DFT results

cubic perovskite CaCoO3
functional: DFT (PBEsol)
volume: 10.2 Å³/atom

W6NiZn (space group Pm-3, No. 200)
functional: PET-OMat-S (machine-learned potential)
volume: 15.3 Å³/atom